First-principles data

Calculations on Au2 Ba1 Ga1 Mg1 (I$\bar{4}$m2) with r2SCAN+D3(BJ) yield a density of states within about 0.4 eV of the Fermi level of 0.505 states/eV per atom.
Calculations on a 2D form of ε-indium(II) selenide (1 layer) with rev-vdW-DF2 yield an ionization energy of 6.17 eV.
Calculations on the point defect Al$_{\mathrm{Sn}}$ (next to 11 Ag and 1 Sn) in Ag8 Sn3 (C2/m) (1 in 9) with PET-OMat-S (machine-learned potential) yield a substitution energy of -0.07 eV.
Calculations on the point defect Hf$_{\mathrm{In}}$ in chalcopyrite silver indium ditelluride (1 in 8) with HSE12s (remark: doubtful: the moment doesn't fit the electron count, so bands are partly filled on this k-mesh) yield a calculated widest gap near the Fermi level of 1.236 eV, a calculated gap between filled and empty levels of 0.000 eV, a net spin moment of the cell of 0.751 μB and a largest spin moment on one atom of 0.364 μB. Experimentally, undoped AgInTe2 (I-42d) has a band gap of 0.99 eV (300 K, indirect, absorption).
With MS2, we obtain for a neutral H interstitial in LiMnSb (P4/nmm) (24-atom cell) a net spin moment of the cell of 1 μB and a largest spin moment on one atom of 4.123 μB.
Calculations on Sr2P (Fd-3m) with PBEsol yield a bulk modulus of 20 GPa.
Calculations on Co1 Ir4(110) (I4/m) (12.6 Å film) with HSE06 (remark: doubtful) yield a work function of 5.08 eV.
With r2SCAN+SOC, we obtain for the neutral point defect Ag$_{\mathrm{In}}$ in Ag2 In1 Zr1 (P4mm) (32-atom cell) a density of states within about 0.4 eV of the Fermi level of 0.605 states/eV per atom.